DFT results

| Compound | Space group | System | Functional | Remark | Result |
|---|---|---|---|---|---|
| NiY₂Ge₆ | Amm2, No. 38 | - | DFT-r2SCAN | - | magnetic moment per atom 0.00 μB per atom |
| WLiNaO₄ | I2₁2₁2₁, No. 24 | - | DFT-r2SCAN | - | ΔH_f -2.36 eV per atom |
| Cu₃Ba₂O₄Br₂ | I4/mmm, No. 139 | compare: mixture | PBEsol against the same mixture | - | PBEsol energy relative to the mixture of competing phases 6 meV atom⁻¹ |
| TmNaCs₂O₃ | C2/m, No. 12 | - | DFT-HSE06 | 4f levels left out | calculated E_g^dir 4.14 eV |